Calculated properties

According to r2SCAN meta-GGA, GeNbO in C2 has a ΔEf of -1.4 eV per atom. At the HSE06 hybrid DFT level, rhombohedral BiAlO₃ in R3c shows a calculated electronic band gap of 4.1 eV. At the r2SCAN meta-GGA level, BiVO4 in P-43m shows a net magnetization of 0.0 μ_B/atom. At the r2SCAN meta-GGA level, Hf₃TiN₅ in Cmcm shows a calculated electronic band gap of 0.0 eV. At the r2SCAN meta-GGA level, the (110) facet of Ca₄TiAs₄ in P4̄3n shows an ionisation energy of 3.2 eV. At the r2SCAN meta-GGA level, Nb₈C in C2/m (NM calculation) shows a ΔEf of -0.2 eV per atom. At the r2SCAN+rVV10 level, MoNi₂ZnP₃ in Pm shows a net magnetization of 0.0 μ_B/atom. According to r2SCAN+U, the (100) facet of perovskite BiCu₃Fe₄O₁₂ has an ionisation energy of 5.9 eV.